Pt (Fm-3m), free-standing 0.58 nm diameter [111] nanowire, 12 atoms per repeat by DFT (PBEsol) (remark: its moments gain little, and may vanish with more k-points) => highest atom-resolved magnetic moment 0.34 μB, algebraically smallest magnetic moment on any atom (largest moment defined as positive) 0.25 μB, sum of local magnetic moments per 12-atom cell 3.78 μB
KNa2 (P63/mmc), r2SCAN structure by PBEsol + Boltzmann transport with a constant mean free path (remark: not checked against measurements; a lower, magnetic state may exist) => three-axis average of the transverse orbital MR at a field-mean free path product of 100 T nm 4.8 %, three-axis average of the transverse orbital MR at a field-mean free path product of 1000 T nm 91 %, orbital magnetoresistance with field parallel to current (average of three axes, B times mean free path = 100 T nm) 2.4 %, orbital magnetoresistance with field parallel to current (average of three axes, B times mean free path = 1000 T nm) 33 %
α-quartz silicon dioxide, oxygen-hydrogen pair (O_i–H_i), charge +1, C1 symmetry, atom: the defect's H, with 1 O as neighbours by r2SCAN meta-GGA => H...O separation to the closest acceptor toward which the O-H bond is directed 1.63 Å, R(O···O) to the nearest acceptor faced by the O–H group 2.57 Å, θ(O-H...O) to the closest acceptor in front of the O-H bond 155 deg
Cu(110) slab, initially bare, with Br surface coverage of 1.4 atoms per square nanometre, reaction Br(g) → Br(surface), 0.72 nm² cell by RPBE//r2SCAN+rVV10 (remark: r2SCAN+rVV10 missed its lab check) => mean ΔE_rxn from zero up to this coverage -2.74 eV
elementary step SiCl2I* + * → SiClI* + Cl* on tetragonal WSi2(112) with Si termination by harmonic transition-state theory on rev-vdW-DF2 (remark: this method missed its lab check on barriers; the saddle has no imaginary mode on a rigid slab) => log10 of the forward rate coefficient in s⁻¹ at 200 °C 11.7, log10 of the forward rate coefficient in s⁻¹ at 300 °C 11.8, log10 of the forward rate coefficient in s⁻¹ at 400 °C 11.8, log10 of the backward rate constant in site⁻¹ s⁻¹ at 300 °C and unit coverages 7.7
t-HfO2 (110) slab in vacuum (P42/nmc, 2 cation layers), indexed on a 3.6 × 3.6 × 5.2 Å cell, with 2 H2O taken up on each face per 26 Å² cell by r2SCAN on r2SCAN+rVV10 geometries (remark: not checked against measurements; sensitive to the arrangement of H) => vacuum-level difference ΔE_vac between the two sides (absolute value) 0.01 eV
amorphous In-Ga-Zn oxide (In:Ga:Zn = 1:4:1), O atom (of a hydroxyl; neighbours Ga at 1.94 Å (which has 4 O), Zn at 2.04 Å (4 O); H at 0.970 Å; 0.97 Å from the defect) at interstitial H (charge +1; as a hydroxyl; nearest metals Ga at 2.5 Å, Zn at 2.5 Å, In at 3.0 Å, Ga at 3.4 Å and In at 3.4 Å) by HSE06 on r2SCAN geometries (remark: such values missed their lab check; a learned potential made the glass) => ¹⁷O C_Q -6.04 MHz, asymmetry ηQ of the quadrupole coupling tensor 0.58
gas-phase dissociative electron attachment e⁻ + AlH2(SMe) → AlH2 + SMe⁻ by r2SCAN-D4//ωB97X-D3(BJ) (remark: not checked against measurements) => thermochemical threshold Eth(0 K) 2.03 eV
gas-phase dissociation InMe(SH)⁺ → In(SH)⁺ + CH3 by ωB97M-V//ωB97X-D3(BJ) (remark: not checked against measurements) => energy of dissociation at 0 K 2.87 eV
beta-gallium(III) oxide, oxygen-site vacancy (VO), on the O site with 4 Ga neighbours at a mean 2.01 Å, net spin 0 μB at charge +2 and 1 μB at charge +1, in a metastable form at charge +1 by DD-r2SCAN (remark: one charge is never the lowest (negative U)) => mass-weighted displacement ΔQ between charge states +2 and +1 2.97 amu^½ Å, largest atomic displacement between the +2 and +1 charge states 0.18 Å
the reaction CH3CH2CH2* → CH3CHCH2* + H* on N/Ti-terminated TiN(100) by rev-vdW-DF2 => TS C···H distance (bond cleavage) 1.84 Å, imaginary frequency of the transition state (magnitude, rigid slab) 523 1/cm, q_Bader(ads) at the TS -0.51 e, zero-point energy correction to the forward activation energy -0.15 eV
gaseous Pd(OAc), name: (acetato)palladium by PBE0-D3(BJ)//ωB97X-D3(BJ) (remark: not checked against measurements; lacks the spin-orbit correction) => vertical IE 8.98 eV, vertical electron affinity 0.69 eV
the aqueous cleavage of the In-O bond of In(OH)2(H2O)-OIn(OH)2(H2O) (a cluster model of In2O3) by water, 3 further explicit waters, in pure water, hydrolysis by ωB97M-V/SMD//B3LYP-D4 (remark: this method missed its lab check; the metal has fewer neighbors than in many solids, so may react far more easily than its film; the metal may hold too few waters; ωB97M-V's barriers on metals are below measured ones; forms with a further bridge, which can be much lower, were left out) => Δ‡G at 25 °C (greatest increase from the reactants or any preceding local minimum) 41.7 kJ/mol, common logarithm of the transition-state theory (TST) rate per bond per second in pure water at 25 °C 5.5
N2 on CO/Ru(0001) at a precoverage of 7.9 CO/nm², 1.02 nm² cell by optB88-vdW//rev-vdW-DF2 (remark: the same calculation in rev-vdW-DF2 missed its lab check on clean surfaces) => binding energy to the surface (negative if bound) -0.45 eV, coverage-induced change in adsorption energy from the clean surface (positive if weaker) 0.28 eV
wurtzite aluminum nitride, silicon-carbon pair (SiAl–CN), charge 0 by r2SCAN meta-GGA => avg. Bader charge (3 N sites, 2.3 Å from defect center) -2.38 e, avg. Bader charge (3 Al sites, 2.4 Å from defect center) 2.37 e, Bader effective charge of an individual Al atom at a distance of 2.9 Å from the defect center 2.40 e, avg. Bader charge (4 Al sites, 3.2 Å from defect center) 2.40 e, avg. Bader charge (2 N sites, 3.3 Å from defect center) -2.40 e, avg. Bader charge (2 Al sites, 3.6 Å from defect center) 2.40 e
monolayer of MoS2, recoil ejection of S from the surface, kick 25° from the outward normal at a random open azimuth to the S atom, which has 3 S-Mo bonds to the surface and is outermost, 1.40 nm² cell at 0 K by r2SCAN molecular dynamics (remark: not checked against measurements; from the kinematics of one elastic head-on hit from behind, so not a sputtering threshold) => minimum incident He ion energy to reach the recoil threshold 16.9 eV, minimum incident Ne ion energy to reach the recoil threshold 7.02 eV, minimum incident Ar ion energy to reach the recoil threshold 6.74 eV, minimum incident Kr ion energy to reach the recoil threshold 8.31 eV, minimum incident Xe ion energy to reach the recoil threshold 10.5 eV, threshold electron energy for knock-on ejection 89.4 keV
the gas-phase dissociative ionization e⁻ + SeO(OH)2 → SeO(OH) + OH⁺ + 2 e⁻ by CCSD(T)//ωB97X-D3(BJ) (remark: not checked against measurements) => thermochemical threshold Eth(0 K) 15.85 eV
the gas-phase ion-pair formation e⁻ + GeO(OH) → GeO⁺ + OH⁻ + e⁻ by B2GP-PLYP-D3(BJ)//ωB97X-D3(BJ) (remark: not checked against measurements) => thermochemical threshold Eth(0 K) 10.63 eV
4H-SiC (P63mc), O on C's site, on the 2b site with 4 Si neighbours at a mean 1.88 Å, with the pure elements as reservoirs by HSE06 hybrid DFT (remark: not checked against measurements) => ΔHf (EF = E_VBM + Eg/2) -1.03 eV, lowest-formation-energy charge state at midgap 2 e, E_form at the VBM (q = +2) -4.17 eV, E_form at the VBM (q = +1) -2.05 eV, E_form at the VBM (q = 0) 0.45 eV
wurtzite-phase Al0.67Sc0.33N(0001) layer between two aluminum (111) contacts held at the same potential, 8 cation planes thick, ordered alloy with zigzag chains of the rarer cation, fcc Al strained to fit the film, abrupt single-domain model, with 1/3 H added for each outermost cation at its top interface, polarized away from the top interface by TASK on r2SCAN+rVV10 geometries (remark: not checked against measurements; an electrode reconstructed) => out-of-plane internal field E_int in the film (positive if parallel to the polarization) 1.4 MV/cm
CH3CH(CH2)NC(CH3)N* → CH3C(N)NCH(CH2)CH2* + H* on Al/Co-terminated CoAl(110) by optB88-vdW//rev-vdW-DF2 (remark: the same calculation in rev-vdW-DF2 missed its lab check) => ETS − EIS, with the adsorbed reactant as initial state 1.17 eV
amorphous In-Ga-Zn-O (In:Ga:Zn = 5:1:6), O atom (bonded to 2 In and 2 Zn; 3.73 Å from the defect) at interstitial H (charge +1; as a hydroxyl; nearest metals Zn at 2.3 Å, In at 2.4 Å, In at 2.5 Å, Zn at 2.6 Å and In at 3.0 Å) by r2SCAN meta-GGA (remark: such values missed their lab check; a learned potential made the glass) => ¹⁷O C_Q 2.72 MHz, asymmetry ηQ of the quadrupole coupling tensor 0.77
butanal adsorbed on Si(100)-(2×1), with one H on each dimer atom, coverage 0.85 per nm², intact by rev-vdW-DF2//r2SCAN+rVV10 (remark: not checked against measurements; at best metastable, as a reacted form is lower in r2SCAN+rVV10) => ΔE_ads (negative means binding) -0.34 eV
gas-phase reaction H2O + Si(NH2)4 → NH3 + Si(OH)(NH2)3, second reactant: a molecular model of an amino group; surface modeled: silicon nitride by transition-state theory with Eckart tunneling on ωB97M-V//ωB97X-D3(BJ) (remark: not checked against measurements) => log10 of the high-pressure-limit rate constant (cm³ molecule⁻¹ s⁻¹) at 100 °C -23.7, log10 of the high-pressure-limit rate constant (cm³ molecule⁻¹ s⁻¹) at 200 °C -21.6, log10 of the high-pressure-limit rate constant (cm³ molecule⁻¹ s⁻¹) at 300 °C -20.1, log10 of the high-pressure-limit rate constant (cm³ molecule⁻¹ s⁻¹) at 400 °C -19.0